AlS (P63/mmc), at 1.5 GPa
functional: optPBE-vdW
lowest zone-center optical phonon frequency (negative if imaginary): 31.40 cm-1

GaZn2PN4 (I-4), +3% biaxial strain in the (001) plane, other dimensions held
functional: PET-MAD-S 1.6 (machine-learned potential)
lowest zone-center optical phonon frequency (negative if imaginary): 168.1 cm-1